First-principles data

| crystal | symmetry | case | functional | remark | result |
|---|---|---|---|---|---|
| α-Al2O3 | - | C_Al–Si_Al pair, lowest-energy structure taken separately for each charge | hybrid DFT (HSE06) | the supercell may bias an open shell's anisotropy; not checked against measurements | ΔE_form at ε_vol = -1.5% (hydrostatic), q = +1, EF at VBM -104 meV; ΔE_form at ε_vol = +1.5% (hydrostatic), q = +1, EF at VBM 94 meV; ΔE_form (-2% biaxial strain, (001) plane, q = +1, EF at VBM) -514 meV; change in defect formation energy at -1% strain under uniaxial stress along [100], charge state +1, Fermi level at the VBM -86 meV; change in defect formation energy at +1% strain under uniaxial stress along [100], charge state +1, Fermi level at the VBM 118 meV |
| HfO2 | Pca21, No. 29 | Si_Hf–Ti_Hf pair, lowest-energy structure taken separately for each charge | hybrid DFT (HSE06) | not checked against measurements | ΔE^f (q = 0, hydrostatic, ΔV/V0 = -1.5%) -121 meV; ΔE^f (q = 0, hydrostatic, ΔV/V0 = +1.5%) 88 meV; formation enthalpy change of the defect in charge state 0 with -2% equibiaxial strain in the (001) plane -135 meV; formation enthalpy change of the defect in charge state 0 with +2% equibiaxial strain in the (001) plane -171 meV; ΔEf (q = 0) at -1% strain under uniaxial stress along [100] 96 meV; ΔEf (q = 0) at +1% strain under uniaxial stress along [100] -126 meV |
| wurtzite AlN | P63mc, No. 186 | B_Al–Y_Al pair, lowest-energy structure taken separately for each charge | hybrid DFT (HSE06) | not checked against measurements | ΔE_form at ε_vol = -1.5% (hydrostatic), q = -1, EF at VBM 169 meV; ΔE_form at ε_vol = +1.5% (hydrostatic), q = -1, EF at VBM -169 meV; ΔE_form (-2% biaxial strain, (001) plane, q = -1, EF at VBM) 772 meV; ΔE_form (-1% strain, uniaxial stress ∥ [100], q = -1, EF at VBM, most stable orientation) 23 meV; ΔE_form (+1% strain, uniaxial stress ∥ [100], q = -1, EF at VBM, most stable orientation) -212 meV |
| Si-I | - | Au_Si–Li_i pair, lowest-energy structure taken separately for each charge | hybrid DFT (HSE06) | - | ΔE_form at ε_vol = -1.5% (hydrostatic), q = -1, EF at VBM 79 meV; ΔE_form at ε_vol = +1.5% (hydrostatic), q = -1, EF at VBM -79 meV; change in defect formation energy at -2% biaxial strain in the (001) plane, most favorable orientation, charge state -1, Fermi level at the VBM -36 meV; change in defect formation energy at +2% biaxial strain in the (001) plane, most favorable orientation, charge state -1, Fermi level at the VBM -411 meV; ΔE_form (-1% strain, uniaxial stress ∥ [110], q = -1, EF at VBM, most stable orientation) -105 meV; ΔE_form (+1% strain, uniaxial stress ∥ [110], q = -1, EF at VBM, most stable orientation) -103 meV |